{"formula": "orthorhombic Cr-Mn-Ni compound CrMnNi₄", "sg": "Amm2, no. 38", "xc": "MEAM (force field)", "remark": "doubtful: the cell and its end members may not have kept one structure", "alloy formation enthalpy from the Amm2 parent compounds CrNi₅ and CrMn₅ [meV/atom]": -48.36}